AlRu3 (Fm-3m, cubic), at 12 GPa by LDA → N(E) within ~0.2 eV of EF 1.210 states/eV per atom, average Fermi velocity 1.880 10⁵ m/s, largest single-site spin moment (m_max) 0.000 Bohr magnetons
CoRu (Pm-3m, cubic) by BLYP (remark: doubtful: it includes the strain energy of another functional's geometry) → ΔE (vs. P3m1 phase) 205.4 meV per atom
TiZrSr2O6 (I4/m, tetragonal) by BLYP → mean atomic volume 13.5 A^3/atom
Li7VO6 (R3) by r2SCAN → calculated bandgap 2.14 eV
In2CdGeO6 (P-6m2, hexagonal), at 7.5 GPa by LDA → calculated bandgap 0.00 eV
MoTi (R-3m, rhombohedral), at 6 GPa by r2SCAN → mean atomic volume 15.7 A^3/atom
InNbC2 (P63mc) by MACE-MPA-0+D3(BJ) (machine-learned potential) → C44 25.99 GPa, ν_VRH 0.354, longitudinal wave velocity of the polycrystalline aggregate 5.128 km s⁻¹, transverse elastic wave velocity in the polycrystal 2.437 km s⁻¹, elastic-constant Debye temperature TD 328.0 K
Mn2MgF6 (P-3m1) by PBE (remark: not the ground state) → largest single-site spin moment (m_max) 4.325 Bohr magnetons
Bi4PO4Br (C2/m, monoclinic) by PBE+D3 → G_VRH 32.64 GPa, VRH Young's modulus 80.69 GPa
Ti3Co3GeSi2 (P-62m), +0.8% biaxial strain in the (0001) plane by PBE → mean atomic volume 13.4 A^3/atom
B2NP (P-4m2, tetragonal) by RPBE → hole effective mass (harmonic mean over directions) 0.295 m_e
CoNi6Cu (P4/mmm), -0.8% uniaxial strain along [001] by MACE-MPA-0 (machine-learned potential) → strain-induced change in total energy 0.337 meV per atom, tension-positive uniaxial stress -1.208 GPa